Calculated properties

crystal  case  theory  remark  solute segregation energy, referenced to a substitutional site in bulk Mo (negative values favour segregation) [eV]
P at the bcc Mo Σ9 (221)[1-10] symmetric tilt GB  preferred interstitial site, areal solute density 1/0.89 nm⁻²  r2SCAN meta-GGA  this method missed its lab check  -2.26